Calculated properties

With PBE+D3(BJ), we obtain for ZrSnTe4 [P2/m] a cell parameter a of 6.366 angstrom, a cell parameter along the b axis of 3.913 angstrom and a lattice parameter c of 7.349 angstrom.